With DFT (LDA), we obtain for a (001) slab of CrB-type SiZr (9.4-Å-thick slab) (remark: doubtful: it includes the strain energy of another functional's geometry) a γ_surf of 2.10 J/m2.
Calculations on Ge3N8Si3 [Pm, #6] with DFT (PBEsol) yield a calculated width of the largest electronic gap close to E_F of 3.149 eV and a calculated energy gap between occupied and unoccupied states of 3.149 eV.